With r2SCAN with HSE06 band edges, we obtain for F on O's site in tetragonal BaTiO3 in P4mm (site 1b at 0.5 0.5 0.04, in the growth that favours it most) (remark: further charges may be stable; By its imaginary polar vibration the perfect crystal would distort at 0 K, and these numbers are for the undistorted form) a defect formation energy of the 0 charge state for EF at the valence band edge of 0.17 eV.